Sr2CaAu3Si6 in C2/m by DFT-PBEsol (remark: doubtful) => b lattice parameter 12.47 Å
Na2CuAg3Cl6 in C2, #5, -2.4% biaxial strain in the (100) plane by DFT-PBEsol => b lattice parameter 5.879 Å, c-axis length 7.944 Å, ρ 3.616 g/cc, average nearest-neighbour interatomic distance 2.447 Å, maximum first-shell Na–neighbour separation r_max 2.663 Å
BiNO2F6 in Cmmm, at 6 GPa by HSE06+D3 => b lattice parameter 6.441 Å, c-axis length 5.580 Å, ρ 5.070 g/cc, average nearest-neighbour interatomic distance 1.720 Å, smallest first-neighbour distance of bismuth 1.965 Å, maximum first-shell Bi–neighbour separation r_max 1.987 Å
KVOBr3Cl in P1, #1, +1.5% biaxial strain in the (001) plane by DFT-r2SCAN => b lattice parameter 6.835 Å, c-axis length 7.243 Å, ρ 3.281 g/cc, average nearest-neighbour interatomic distance 2.279 Å, smallest first-neighbour distance of bromine 2.430 Å, maximum first-shell Br–neighbour separation r_max 2.456 Å
Hg3GeO4 in P1, #1 by rVV10 (remark: doubtful) => b lattice parameter 5.611 Å
Ba2Ga3Si in Amm2 by DFT-r2SCAN (remark: doubtful: two programs disagree under PBEsol) => b lattice parameter 4.327 Å, c-axis length 7.483 Å, mean bond length at the Ga site for 3-fold coordination 2.496 Å
LiS in P-1, #2 by DFT-HSE06 (remark: doubtful: two programs disagree under PBEsol) => b lattice parameter 4.271 Å
ordered CdBr1.5Cl1.5 in C2, #5, at 1.5 GPa by DFT-PBEsol (remark: doubtful) => b lattice parameter 6.305 Å
GaCl in Cmcm, #63, -0.8% uniaxial strain along [001] by rVV10 (remark: doubtful) => b lattice parameter 11.54 Å
SeO2 in P212121, #19 by DFT-PBEsol (remark: doubtful) => b lattice parameter 5.232 Å
W2OF8 in C2/m, #12, +2.4% biaxial strain in the (001) plane by r2SCAN+rVV10 => b lattice parameter 8.897 Å, c-axis length 6.491 Å, ρ 5.119 g/cc, average nearest-neighbour interatomic distance 1.882 Å, smallest first-neighbour distance of fluorine 1.833 Å, maximum first-shell F–neighbour separation r_max 2.087 Å
SiTe2 in C2/c, #15 by r2SCAN+D3(BJ) (remark: doubtful) => b lattice parameter 9.640 Å
CN2OS2 in P212121, #19 by r2SCAN+D3(BJ) => b lattice parameter 9.387 Å, c-axis length 10.47 Å, ρ 1.906 g/cc, average nearest-neighbour interatomic distance 1.408 Å, smallest first-neighbour distance of oxygen 1.465 Å, maximum first-shell O–neighbour separation r_max 1.465 Å
In2B3As3Sb2 in Imm2, #44, at 16 GPa by DFT-PBEsol => b lattice parameter 3.635 Å, ρ 6.910 g/cc
BeHF in I212121, #24, -3% biaxial strain in the (100) plane by DFT-r2SCAN => b lattice parameter 4.375 Å, c-axis length 6.595 Å, ρ 1.643 g/cc, average nearest-neighbour interatomic distance 1.470 Å, smallest first-neighbour distance of fluorine 1.542 Å, maximum first-shell F–neighbour separation r_max 1.542 Å
K2CoF2Br2 in C2/m by DFT-HSE06 (remark: doubtful: two programs disagree under PBEsol) => b lattice parameter 4.027 Å